Calculated properties

Pt(MeCp)Me3 adsorbed on Si(100)-(2×1), with one NH2 and one H on each dimer, and every NH2 on the same side of the row, coverage 0.85 per nm², intact | r²SCAN+rVV10 | deformation energy of the surface 0.01 eV | adsorbate strain energy (distortion/interaction analysis) 0.02 eV | ΔE_int of the deformed adsorbate and slab -0.68 eV | nonlocal dispersion component of E_ads -0.46 eV
CoCp2 adsorbed on AlN(0001), with NH2 on three in four of the top Al atoms and NH3 on the rest, coverage 1.00 per nm², intact | r²SCAN+rVV10 (remark: the slab has an unscreened polarization field) | deformation energy of the surface 0.01 eV | adsorbate strain energy (distortion/interaction analysis) 0.00 eV | ΔE_int of the deformed adsorbate and slab -0.50 eV | nonlocal dispersion component of E_ads -0.37 eV
SiH2(NEt2)2 adsorbed on Ge(100)-(2×1), with one OH and one H on each dimer, and every OH on the same side of the row, coverage 0.39 per nm², intact | r²SCAN+rVV10 (remark: at best metastable, as a reacted form is lower in r2SCAN+rVV10) | deformation energy of the surface 0.13 eV | adsorbate strain energy (distortion/interaction analysis) 0.07 eV | ΔE_int of the deformed adsorbate and slab -1.05 eV | nonlocal dispersion component of E_ads -0.53 eV
EtNH2 adsorbed on bare monoclinic ZrO2(-111), coverage 0.75 per nm², intact | r²SCAN+rVV10 | deformation energy of the surface 0.28 eV | adsorbate strain energy (distortion/interaction analysis) 0.04 eV | ΔE_int of the deformed adsorbate and slab -1.89 eV | nonlocal dispersion component of E_ads -0.31 eV
XeF2 on the bare In2O3(111) surface, bixbyite structure, coverage 0.56 per nm², intact | r²SCAN+rVV10 (remark: at best metastable, as a reacted form is lower in r2SCAN+rVV10) | deformation energy of the surface 0.06 eV | adsorbate strain energy (distortion/interaction analysis) 0.10 eV | ΔE_int of the deformed adsorbate and slab -1.05 eV | nonlocal dispersion component of E_ads -0.21 eV | change in zero-point energy upon adsorption 0.01 eV | top harmonic vibrational wavenumber of the adsorbate 542 cm⁻¹
C2H5OH(ads) on clean Au(111), coverage 0.86 per nm², intact | r²SCAN+rVV10 (remark: the real surface's reconstruction is left out) | deformation energy of the surface 0.01 eV | adsorbate strain energy (distortion/interaction analysis) 0.01 eV | ΔE_int of the deformed adsorbate and slab -0.60 eV | nonlocal dispersion component of E_ads -0.29 eV
Si2Cl6 adsorbed on fluorinated rutile TiO2(110) with 5.2 terminal and 5.2 bridging F per nm², coverage 0.87 per nm², intact | r²SCAN+rVV10 (remark: the surface is metastable, as it has a lower form; at best metastable, as a reacted form is lower in r2SCAN+rVV10) | deformation energy of the surface 0.01 eV | adsorbate strain energy (distortion/interaction analysis) 0.08 eV | ΔE_int of the deformed adsorbate and slab -0.61 eV | nonlocal dispersion component of E_ads -0.47 eV
Si2Cl6/In0.5Ga0.5As(110), clean surface, coverage 0.69 per nm², intact | r²SCAN+rVV10 (remark: the alloy is an ordered stand-in; at best metastable, as a reacted form is lower in r2SCAN+rVV10) | deformation energy of the surface 0.71 eV | adsorbate strain energy (distortion/interaction analysis) 2.64 eV | ΔE_int of the deformed adsorbate and slab -4.20 eV | nonlocal dispersion component of E_ads -0.64 eV
N2 adsorbed on bare Pt(111), coverage 0.94 per nm², intact | r²SCAN+rVV10 | deformation energy of the surface 0.11 eV | adsorbate strain energy (distortion/interaction analysis) 0.01 eV | ΔE_int of the deformed adsorbate and slab -0.50 eV | nonlocal dispersion component of E_ads -0.16 eV | change in zero-point energy upon adsorption 0.06 eV | top harmonic vibrational wavenumber of the adsorbate 2280 cm⁻¹
SiMe3(NMe2) adsorbed on bare Re(0001), coverage 0.95 per nm², intact | r²SCAN+rVV10 | deformation energy of the surface 0.12 eV | adsorbate strain energy (distortion/interaction analysis) 0.33 eV | ΔE_int of the deformed adsorbate and slab -1.88 eV | nonlocal dispersion component of E_ads -0.81 eV
ZrCl4/GaSb(110), clean surface, coverage 0.63 per nm², intact | r²SCAN+rVV10 | deformation energy of the surface 0.13 eV | adsorbate strain energy (distortion/interaction analysis) 0.54 eV | ΔE_int of the deformed adsorbate and slab -1.71 eV | nonlocal dispersion component of E_ads -0.45 eV | change in zero-point energy upon adsorption 0.01 eV | top harmonic vibrational wavenumber of the adsorbate 408 cm⁻¹
Pt(MeCp)Me3 adsorbed on bare RuAl(110), coverage 1.00 per nm², intact | r²SCAN+rVV10 (remark: partly dissociated, with a bond stretched by over 18%; at best metastable, as a reacted form is lower in r2SCAN+rVV10) | deformation energy of the surface 0.45 eV
aniline adsorbed on fluorinated wurtzite ZnO(0001), with 5.6 bridging F per nm², coverage 0.92 per nm², intact | r²SCAN+rVV10 (remark: the slab has an unscreened polarization field; a bond of the surface opens) | deformation energy of the surface 1.09 eV | adsorbate strain energy (distortion/interaction analysis) 0.08 eV | ΔE_int of the deformed adsorbate and slab -3.31 eV | nonlocal dispersion component of E_ads -0.56 eV
BF3 on the GaN(0001) surface with 3/4 ML OH and 1/4 ML H2O on the top Ga atoms, coverage 0.95 per nm², intact | r²SCAN+rVV10 (remark: the slab has an unscreened polarization field; the surface is metastable, as it has a lower form) | deformation energy of the surface 0.92 eV | adsorbate strain energy (distortion/interaction analysis) 1.81 eV | ΔE_int of the deformed adsorbate and slab -4.21 eV | nonlocal dispersion component of E_ads -0.23 eV | change in zero-point energy upon adsorption 0.03 eV | top harmonic vibrational wavenumber of the adsorbate 1191 cm⁻¹
MoO2Cl2 adsorbed on hydroxylated MgO(111), with 13.1 bridging OH per nm², coverage 1.09 per nm², intact | r²SCAN+rVV10 (remark: a bond of the surface opens) | deformation energy of the surface 1.14 eV | adsorbate strain energy (distortion/interaction analysis) 1.35 eV | ΔE_int of the deformed adsorbate and slab -3.75 eV | nonlocal dispersion component of E_ads -0.34 eV | change in zero-point energy upon adsorption 0.03 eV | top harmonic vibrational wavenumber of the adsorbate 985 cm⁻¹